Calculations on LaIrRhPt3 (Imma) with GGA-PBEsol yield an incompressibility of 212 GPa.

Calculations on BaCu$_2$P$_2$ (P4/nmm, tetragonal) (+3% (001) biaxial strain) with r²SCAN yield a unit-cell edge length a of 4.428 Å, a cell parameter along the c axis of 9.622 Å, a ρ$_{calc}$ of 5.745 g/cc, a nearest-neighbor distance averaged over all atoms of 2.637 Å, a minimum first-shell coordination distance d$_{min}$ of Cu of 2.447 Å and an out-of-plane strain ε$_⊥$ for the (001) orientation of -2.670 %.

Calculations on TiNi$_5$ (P6$_3$/mmc, hexagonal) with PET-OMat-S (machine-learned potential) yield a shear modulus (VRH average) of 70.23 GPa, an aggregate Young's modulus Y (VRH) of 187.1 GPa, an energy per atom referenced to the Cmmm structure of 110.5 meV/atom, a Hill-averaged Poisson ratio of 0.332, a polycrystalline longitudinal elastic wave velocity v$_l$ of 5.896 km s⁻¹ and a v$_t$ (polycrystal) of 2.957 km s⁻¹.

With GGA-PBEsol, we obtain for LiMgAg$_2$Au$_3$ (C2, monoclinic) a density of states within about 0.2 eV of the Fermi energy of 0.247 states/eV per atom, a shear modulus (VRH average) of 28.39 GPa, an aggregate Young's modulus Y (VRH) of 77.24 GPa, a Hill-averaged Poisson ratio of 0.360, a polycrystalline longitudinal elastic wave velocity v$_l$ of 3.423 km s⁻¹ and a v$_t$ (polycrystal) of 1.600 km s⁻¹.

With PET-OMAD-S (machine-learned potential), we obtain for Ir$_7$Pb (Fm-3m, cubic) (remark: without LO-TO splitting) a highest phonon wavenumber at q = 0 (without LO–TO splitting) of 213 cm⁻¹.

Calculations on Sr2BiSbO6 (R-3) (at 8 GPa) with HSE yield a unit-cell edge length a of 5.910 Å, a cell parameter along the c axis of 13.89 Å, a ρ$_{calc}$ of 7.134 g/cc, a nearest-neighbor distance averaged over all atoms of 2.098 Å, a minimum first-shell coordination distance d$_{min}$ of Sb of 1.971 Å and a longest Sb–X distance (X = first-shell neighbor) of 1.971 Å.

Calculations on strontium hexafluoroplumbate (SrPbF$_6$) (R-3, rhombohedral) (same cell size and shape as BaPbF$_6$) with HSE yield a calculated E$_g$^dir of 5.135 eV.

Calculations on Mn2NiAu3 (Cmmm) (on the lattice of Mn2PdAu3) with GGA-PBEsol yield a nearest-neighbor distance averaged over all atoms of 2.775 Å and an average distance from the Ni site to its 12 nearest neighbors of 2.784 Å.